Formula & Space group & System & experiment & Method & Remark & Phonon-limited resistivity at 300 K [μΩ cm] \\
\hline
hexagonal Sc4C2SbTe & P-6m2 & - & - & DFT-PBEsol & - & 30.0 \\
copper & - & - & resistivity = 1.7 μΩ cm (fcc, 298 K) & DFT-PBEsol & - & 1.6 \\
ZrTiPdIn & P4mm & - & - & DFT-PBEsol & - & 36.7 \\
hexagonal CaCu2Si & P63/mmc & - & - & DFT-r2SCAN & - & 12.3 \\
TaPdGe2 & P4/nmm & - & - & DFT-PBEsol & - & 53.3 \\
tetragonal TiWCu2Ge4 & P4mm & - & - & DFT-r2SCAN & doubtful & 129.8 \\
Ta3Ti3Ge2Si & P-62m & on the lattice of Zr3Ti3Ge2Si & - & DFT-r2SCAN & doubtful & 220.9 \\
hexagonal Ta2NbB6 & P6/mmm & - & - & DFT-PBEsol & - & 10.1 \\
trigonal V6Sn2O & P-3m1 & - & - & DFT-PBEsol & - & 57.4 \\
Mo5RhAl2 & P-4m2 & - & - & DFT-r2SCAN & - & 39.5 \\
cubic ZnPtSb & F-43m & - & - & DFT-PBEsol & - & 12.1 \\
hcp cadmium metal & - & - & resistivity = 6.83 μΩ cm (273 K, electrodeposit) & DFT-r2SCAN & - & 11.4 \\
orthorhombic ScAu4In & Cmmm & - & - & DFT-PBEsol & - & 14.3 \\
orthorhombic Zr2ZnAl & Cmmm & - & - & DFT-PBEsol & - & 30.7 \\
orthorhombic Pt2PdSn & Pmmm & on the lattice of Pt2PdAl & - & DFT-PBEsol & - & 20.3 \\
CaIrZn & Imma & - & - & DFT-r2SCAN & - & 78.0 \\
MoRu7 & P-6m2 & - & - & DFT-PBEsol & - & 11.6 \\
Zr3Cu & P4/mmm & - & - & DFT-PBEsol & - & 41.0 \\
orthorhombic Ti3Ru4Cu & Pmmm & - & - & DFT-PBEsol & - & 26.7 \\
tetragonal Hf3ZrCN3 & I4mm & - & - & DFT-PBEsol & - & 12.7 \\
rhombohedral Pt3Te2 & R32 & - & - & DFT-PBEsol & - & 21.0 \\
hexagonal V3C2Si & P63/mmc & on the lattice of Ti3C2Si & - & DFT-PBEsol & - & 54.7 \\
A15 V3Rh & - & - & - & DFT-r2SCAN & - & 21.5 \\
orthorhombic lutetium monosilicide & Cmcm & - & resistivity = 77 μΩ cm (298 K) & DFT-r2SCAN & - & 19.0 \\